Relaxed structures from a DFT study of these cases:
- the Mn-H pair (Mn on Ir's site and interstitial H) in Ir (Fm-3m); 108-site supercell
- Mn on Ir's site in Ir (Fm-3m); 108-site supercell
- interstitial H in Ir (Fm-3m); 108-site supercell

They can include metastable forms, forms that only their symmetry keeps from distorting, and reference structures, such as a clean host or a free molecule. Many lattices were held, and may come from another functional. Learned potentials proposed many of the starting structures, and made any amorphous part.

A supercell with Mn in place of Ir and interstitial H (1 H, 107 Ir and 1 Mn atoms, net moment 1.6 μB), relaxed in r2SCAN:
109
Lattice="0 -11.5579 0 -11.5579 0 0 0 0 -11.5579" pbc="T T T"
Ir -5.779 -9.632 -11.556
H 0 -9.632 -11.551
Ir 0 -3.853 -11.556
Ir -9.603 -9.632 -11.548
Ir -1.955 -9.632 -11.548
Ir 0 -7.677 -11.548
Ir 0 -0.029 -11.548
Ir -9.634 -11.556 -9.623
Ir -1.924 -11.556 -9.623
Ir -7.709 -9.632 -9.627
Ir -3.849 -9.632 -9.627
Mn 0 -9.632 -9.571
Ir -9.634 -7.707 -9.623
Ir -5.779 -7.704 -9.63
Ir -1.924 -7.707 -9.623
Ir -7.701 -5.774 -9.631
Ir -3.857 -5.774 -9.631
Ir 0 -5.783 -9.627
Ir -9.631 -3.853 -9.63
Ir -5.779 -3.853 -9.633
Ir -1.927 -3.853 -9.63
Ir -7.701 -1.931 -9.631
Ir -3.857 -1.931 -9.631
Ir 0 -1.922 -9.627
Ir -5.779 -0.001 -9.63
Ir 0 -11.553 -7.708
Ir -9.637 -9.632 -7.708
Ir -5.779 -9.632 -7.707
Ir -1.921 -9.632 -7.708
Ir -7.706 -7.705 -7.703
Ir -3.852 -7.705 -7.703
Ir 0 -7.71 -7.708
Ir -9.631 -5.779 -7.703
Ir -5.779 -5.778 -7.703
Ir -1.927 -5.779 -7.703
Ir -7.704 -3.853 -7.703
Ir -3.854 -3.853 -7.703
Ir 0 -3.853 -7.707
Ir -9.631 -1.926 -7.703
Ir -5.779 -1.928 -7.703
Ir -1.927 -1.926 -7.703
Ir -7.706 0 -7.703
Ir -3.852 0 -7.703
Ir -7.701 -9.632 -5.775
Ir -3.857 -9.632 -5.775
Ir 0 -9.632 -5.786
Ir -9.63 -7.703 -5.781
Ir -5.779 -7.704 -5.778
Ir -1.928 -7.703 -5.781
Ir -7.706 -5.779 -5.78
Ir -3.852 -5.779 -5.78
Ir 0 -5.775 -5.775
Ir -9.631 -3.853 -5.778
Ir -5.779 -3.853 -5.778
Ir -1.927 -3.853 -5.778
Ir -7.706 -1.926 -5.78
Ir -3.852 -1.926 -5.78
Ir 0 -1.931 -5.775
Ir -9.63 -0.002 -5.781
Ir -5.779 -0.001 -5.778
Ir -1.928 -0.002 -5.781
Ir -9.628 -9.632 -3.856
Ir -5.779 -9.632 -3.852
Ir -1.93 -9.632 -3.856
Ir -7.703 -7.703 -3.854
Ir -3.855 -7.703 -3.854
Ir 0 -7.702 -3.856
Ir -9.63 -5.777 -3.854
Ir -5.779 -5.778 -3.852
Ir -1.928 -5.777 -3.854
Ir -7.705 -3.853 -3.852
Ir -3.853 -3.853 -3.852
Ir 0 -3.853 -3.852
Ir -9.63 -1.929 -3.854
Ir -5.779 -1.927 -3.852
Ir -1.928 -1.929 -3.854
Ir -7.703 -0.002 -3.854
Ir -3.855 -0.002 -3.854
Ir 0 -0.003 -3.856
Ir 0 -9.632 -1.975
Ir -7.7 -9.632 -1.932
Ir -3.858 -9.632 -1.932
Ir -9.625 -7.698 -1.932
Ir -5.779 -7.703 -1.927
Ir -1.933 -7.698 -1.932
Ir -7.705 -5.778 -1.925
Ir -3.853 -5.778 -1.925
Ir 0 -5.773 -1.932
Ir -9.629 -3.853 -1.927
Ir -5.779 -3.853 -1.926
Ir -1.929 -3.853 -1.927
Ir -7.705 -1.927 -1.925
Ir -3.853 -1.927 -1.925
Ir 0 -1.932 -1.932
Ir -9.625 -0.007 -1.932
Ir -5.779 -0.003 -1.927
Ir -1.933 -0.007 -1.932
Ir -7.706 -7.704 0
Ir -3.852 -7.704 0
Ir -9.63 -5.78 0
Ir -5.779 -5.779 -0.001
Ir -1.928 -5.78 0
Ir -7.705 -3.853 -0.001
Ir -3.853 -3.853 -0.001
Ir -9.63 -1.926 0
Ir -5.779 -1.926 -0.001
Ir -1.928 -1.926 0
Ir -7.706 -0.002 0
Ir -3.852 -0.002 0

A supercell with Mn in place of Ir and interstitial H (1 H, 107 Ir and 1 Mn atoms, net moment 1.6 μB), relaxed in r2SCAN:
109
Lattice="0 -11.5579 0 -11.5579 0 0 0 0 -11.5579" pbc="T T T"
Ir -0.004 -11.551 -11.555
Ir -9.638 -9.628 -11.555
Ir -1.92 -9.631 -11.552
Ir 0 -7.712 -11.552
Ir -9.638 -11.551 -9.676
Ir -1.924 -11.551 -9.636
Ir -7.705 -9.624 -9.639
Ir -3.846 -9.63 -9.634
Mn -0.006 -9.625 -9.638
Ir -9.638 -7.708 -9.636
Ir -5.778 -7.704 -9.632
Ir -1.92 -7.712 -9.632
Ir -7.701 -5.776 -9.633
Ir -3.855 -5.776 -9.63
Ir -0.002 -5.785 -9.634
Ir -9.632 -3.855 -9.634
Ir -5.777 -3.855 -9.631
Ir -1.928 -3.854 -9.632
Ir -7.694 -1.937 -9.638
Ir -3.856 -1.931 -9.633
Ir -0.008 -1.927 -9.639
Ir -5.776 0.001 -9.634
Ir -0.044 -11.551 -7.712
H -9.669 -11.521 -7.742
Ir -9.638 -9.588 -7.712
Ir -5.776 -9.629 -7.706
Ir -1.924 -9.628 -7.712
Ir -7.704 -7.703 -7.705
Ir -3.851 -7.705 -7.705
Ir -0.004 -7.708 -7.712
Ir -9.631 -5.78 -7.705
Ir -5.779 -5.778 -7.703
Ir -1.926 -5.78 -7.705
Ir -7.702 -3.855 -7.704
Ir -3.853 -3.852 -7.703
Ir -0.003 -3.855 -7.706
Ir -9.631 -1.965 -7.704
Ir -5.777 -1.929 -7.704
Ir -1.929 -1.927 -7.705
Ir -7.666 -0.001 -7.704
Ir -3.851 0 -7.705
Ir -7.694 -9.625 -5.768
Ir -3.856 -9.63 -5.775
Ir -0.008 -9.624 -5.779
Ir -9.632 -7.703 -5.778
Ir -5.777 -7.702 -5.778
Ir -1.928 -7.703 -5.78
Ir -7.705 -5.78 -5.778
Ir -3.852 -5.78 -5.781
Ir -0.002 -5.776 -5.775
Ir -9.63 -3.855 -5.776
Ir -5.777 -3.854 -5.778
Ir -1.929 -3.854 -5.778
Ir -7.699 -1.933 -5.773
Ir -3.852 -1.927 -5.778
Ir -0.007 -1.937 -5.768
Ir -5.777 -0.002 -5.776
Ir -1.929 0 -5.778
Ir -9.631 -0.001 -5.74
Ir -9.632 -9.629 -3.85
Ir -5.777 -9.632 -3.85
Ir -1.928 -9.631 -3.851
Ir -7.704 -7.702 -3.851
Ir -3.853 -7.703 -3.852
Ir 0 -7.704 -3.851
Ir -9.63 -5.778 -3.853
Ir -5.778 -5.779 -3.852
Ir -1.928 -5.778 -3.852
Ir -7.704 -3.854 -3.851
Ir -3.853 -3.853 -3.852
Ir 0 -3.855 -3.85
Ir -9.63 -1.929 -3.85
Ir -5.777 -1.927 -3.851
Ir -1.929 -1.928 -3.851
Ir -7.702 -0.002 -3.85
Ir -3.853 -0.002 -3.853
Ir -0.003 0.001 -3.85
Ir -7.701 -9.63 -1.929
Ir -3.855 -9.633 -1.929
Ir -0.002 -9.63 -1.92
Ir -9.632 -7.705 -1.925
Ir -5.778 -7.703 -1.927
Ir -1.927 -7.705 -1.925
Ir -11.557 -5.776 -1.929
Ir -7.707 -5.78 -1.926
Ir -3.851 -5.78 -1.925
Ir -9.63 -3.852 -1.927
Ir -5.778 -3.853 -1.926
Ir -1.928 -3.853 -1.927
Ir -7.705 -1.927 -1.925
Ir -3.852 -1.925 -1.926
Ir -0.002 -1.931 -1.929
Ir -9.631 0 -1.925
Ir -5.779 -0.002 -1.927
Ir -1.926 0 -1.925
Ir -5.778 -9.631 -0.001
Ir -7.707 -7.703 -0.002
Ir -3.851 -7.705 -0.001
Ir -9.632 -5.78 0
Ir -5.778 -5.778 -0.002
Ir -1.927 -5.781 -0.001
Ir -7.704 -3.854 -0.003
Ir -3.853 -3.853 -0.002
Ir 0 -3.854 -0.001
Ir -9.632 -1.927 -0.003
Ir -5.777 -1.928 -0.003
Ir -1.928 -1.925 -0.002
Ir -7.704 0 -0.003
Ir -3.851 0 0

A supercell with Mn in place of Ir and interstitial H (1 H, 107 Ir and 1 Mn atoms, net moment 1.5 μB), relaxed in r2SCAN:
109
Lattice="0 -11.5579 0 -11.5579 0 0 0 0 -11.5579" pbc="T T T"
Ir -0.003 -11.554 -11.551
Ir -1.918 -9.632 -11.55
Ir -0.003 -7.709 -11.551
Ir -9.686 -9.632 -11.547
H -7.71 -9.632 -11.538
Ir -1.918 -11.552 -9.631
Ir -7.712 -9.632 -9.586
Ir -3.843 -9.632 -9.629
Mn -0.004 -9.632 -9.629
Ir -9.647 -7.705 -9.624
Ir -5.772 -7.698 -9.624
Ir -1.918 -7.711 -9.631
Ir -7.703 -5.774 -9.629
Ir -3.854 -5.775 -9.631
Ir -0.002 -5.784 -9.631
Ir -9.634 -3.853 -9.63
Ir -5.777 -3.853 -9.63
Ir -1.926 -3.853 -9.632
Ir -7.703 -1.932 -9.629
Ir -3.854 -1.93 -9.631
Ir -0.002 -1.921 -9.631
Ir -9.647 -0.001 -9.624
Ir -5.772 -0.007 -9.624
Ir -0.002 -11.551 -7.711
Ir -9.644 -9.632 -7.711
Ir -5.777 -9.632 -7.703
Ir -1.919 -9.632 -7.714
Ir -7.708 -7.702 -7.702
Ir -3.85 -7.705 -7.704
Ir -0.002 -7.712 -7.711
Ir -9.632 -5.779 -7.703
Ir -5.779 -5.777 -7.702
Ir -1.927 -5.78 -7.705
Ir -7.704 -3.853 -7.704
Ir -3.853 -3.853 -7.703
Ir -0.001 -3.853 -7.705
Ir -9.632 -1.926 -7.703
Ir -5.779 -1.928 -7.702
Ir -1.927 -1.925 -7.705
Ir -7.708 -0.003 -7.702
Ir -3.85 0 -7.704
Ir -1.927 -11.557 -5.78
Ir -7.703 -9.632 -5.777
Ir -3.856 -9.632 -5.777
Ir 0 -9.632 -5.786
Ir -9.634 -7.704 -5.781
Ir -5.778 -7.702 -5.778
Ir -1.927 -7.707 -5.78
Ir -7.706 -5.78 -5.78
Ir -3.851 -5.779 -5.78
Ir -0.001 -5.776 -5.776
Ir -9.629 -3.853 -5.778
Ir -5.78 -3.853 -5.779
Ir -1.928 -3.853 -5.778
Ir -7.706 -1.925 -5.78
Ir -3.851 -1.926 -5.78
Ir -0.001 -1.929 -5.776
Ir -9.634 -0.002 -5.781
Ir -5.778 -0.003 -5.778
Ir -9.635 -9.632 -3.855
Ir -5.775 -9.632 -3.856
Ir -1.926 -9.632 -3.852
Ir -7.704 -7.701 -3.855
Ir -3.852 -7.703 -3.854
Ir -0.001 -7.706 -3.854
Ir -9.63 -5.777 -3.854
Ir -5.779 -5.777 -3.854
Ir -1.928 -5.778 -3.853
Ir -7.705 -3.853 -3.852
Ir -3.852 -3.853 -3.853
Ir 0 -3.853 -3.853
Ir -9.63 -1.929 -3.854
Ir -5.779 -1.928 -3.854
Ir -1.928 -1.928 -3.853
Ir -7.704 -0.004 -3.855
Ir -3.852 -0.002 -3.854
Ir -0.001 0 -3.854
Ir -7.702 -9.632 -1.972
Ir -3.852 -9.632 -1.932
Ir -0.002 -9.632 -1.921
Ir -9.638 -7.698 -1.932
Ir -5.771 -7.697 -1.934
Ir -1.926 -7.703 -1.926
Ir -7.706 -5.777 -1.928
Ir -3.85 -5.778 -1.926
Ir -0.001 -5.775 -1.929
Ir -9.631 -3.853 -1.929
Ir -5.777 -3.853 -1.928
Ir -1.928 -3.853 -1.926
Ir -7.706 -1.928 -1.928
Ir -3.85 -1.927 -1.926
Ir -0.001 -1.931 -1.929
Ir -9.638 -0.007 -1.932
Ir -5.771 -0.009 -1.934
Ir -1.926 -0.002 -1.926
Ir -5.735 -9.632 -0.001
Ir -7.707 -7.664 -0.001
Ir -3.848 -7.702 0
Ir -9.634 -5.778 0
Ir -5.776 -5.776 -0.001
Ir -1.926 -5.78 0
Ir -7.704 -3.853 -0.002
Ir -3.854 -3.853 -0.001
Ir 0.001 -3.853 0.001
Ir -9.634 -1.927 0
Ir -5.776 -1.93 -0.001
Ir -1.926 -1.925 0
Ir -7.707 -0.041 -0.001
Ir -3.848 -0.003 0

A supercell with Mn in place of Ir and interstitial H (1 H, 107 Ir and 1 Mn atoms, net moment 1.7 μB), relaxed in r2SCAN:
109
Lattice="0 -11.5579 0 -11.5579 0 0 0 0 -11.5579" pbc="T T T"
Mn -0.071 -9.702 -9.702
Ir -9.589 -7.662 -9.686
Ir -7.703 -9.638 -9.638
Ir -3.848 -9.633 -9.633
Ir -5.777 -7.707 -9.632
Ir -1.926 -7.712 -9.636
Ir -7.691 -5.765 -9.631
Ir -3.858 -5.774 -9.632
Ir -0.006 -5.777 -9.638
Ir -9.633 -3.85 -9.632
Ir -5.777 -3.851 -9.632
Ir -1.928 -3.852 -9.632
Ir -7.701 -1.931 -9.632
Ir -3.858 -1.932 -9.632
Ir -0.001 -1.921 -9.633
Ir -9.638 0.001 -9.636
Ir -5.778 -0.001 -9.632
Ir -1.928 -0.002 -9.633
H -10.615 -8.688 -8.688
Ir -9.589 -9.686 -7.662
Ir -5.777 -9.632 -7.707
Ir -1.926 -9.636 -7.712
Ir -7.701 -7.703 -7.703
Ir -3.853 -7.706 -7.706
Ir -0.054 -7.662 -7.662
Ir -9.63 -5.774 -7.703
Ir -5.779 -5.779 -7.704
Ir -1.934 -5.773 -7.706
Ir -7.705 -3.853 -7.704
Ir -3.854 -3.853 -7.703
Ir -0.001 -3.85 -7.707
Ir -9.632 -1.926 -7.706
Ir -5.779 -1.927 -7.703
Ir -1.928 -1.925 -7.705
Ir -7.699 -0.008 -7.706
Ir -3.852 -0.002 -7.705
Ir -0.004 0.001 -7.712
Ir -7.691 -9.631 -5.765
Ir -3.858 -9.632 -5.774
Ir -0.006 -9.638 -5.777
Ir -9.63 -7.703 -5.774
Ir -5.779 -7.704 -5.779
Ir -1.934 -7.706 -5.773
Ir -7.705 -5.779 -5.779
Ir -3.855 -5.779 -5.779
Ir 0.001 -5.765 -5.765
Ir -9.631 -3.853 -5.779
Ir -5.779 -3.853 -5.779
Ir -1.93 -3.851 -5.777
Ir -7.705 -1.929 -5.779
Ir -3.852 -1.926 -5.781
Ir 0 -1.931 -5.774
Ir -9.632 -0.008 -5.773
Ir -5.777 -0.003 -5.777
Ir -1.928 -0.002 -5.78
Ir -9.633 -9.632 -3.85
Ir -5.777 -9.632 -3.851
Ir -1.928 -9.632 -3.852
Ir -7.705 -7.704 -3.853
Ir -3.854 -7.703 -3.853
Ir -0.001 -7.707 -3.85
Ir -9.631 -5.779 -3.853
Ir -5.779 -5.779 -3.853
Ir -1.93 -5.777 -3.851
Ir -7.706 -3.853 -3.853
Ir -3.854 -3.852 -3.852
Ir 0 -3.851 -3.851
Ir -9.63 -1.927 -3.853
Ir -5.779 -1.928 -3.852
Ir -1.929 -1.928 -3.853
Ir -7.704 -0.003 -3.851
Ir -3.854 -0.002 -3.853
Ir -0.001 -0.001 -3.852
Ir -7.701 -9.632 -1.931
Ir -3.858 -9.632 -1.932
Ir -0.001 -9.633 -1.921
Ir -9.632 -7.706 -1.926
Ir -5.779 -7.703 -1.927
Ir -1.928 -7.705 -1.925
Ir -7.705 -5.779 -1.929
Ir -3.852 -5.781 -1.926
Ir 0 -5.774 -1.931
Ir -9.63 -3.853 -1.927
Ir -5.779 -3.852 -1.928
Ir -1.929 -3.853 -1.928
Ir -7.707 -1.926 -1.926
Ir -3.853 -1.927 -1.927
Ir 0 -1.932 -1.932
Ir -9.632 -0.002 -1.925
Ir -5.779 -0.002 -1.928
Ir -1.928 -0.002 -1.927
Ir -9.638 -9.636 0.001
Ir -5.778 -9.632 -0.001
Ir -1.928 -9.633 -0.002
Ir -7.699 -7.706 -0.008
Ir -3.852 -7.705 -0.002
Ir -0.004 -7.712 0.001
Ir -9.632 -5.773 -0.008
Ir -5.777 -5.777 -0.003
Ir -1.928 -5.78 -0.002
Ir -7.704 -3.851 -0.003
Ir -3.854 -3.853 -0.002
Ir -0.001 -3.852 -0.001
Ir -9.632 -1.925 -0.002
Ir -5.779 -1.928 -0.002
Ir -1.928 -1.927 -0.002
Ir -7.707 -0.002 -0.002
Ir -3.854 -0.002 -0.002
Ir -0.001 -0.002 -0.002
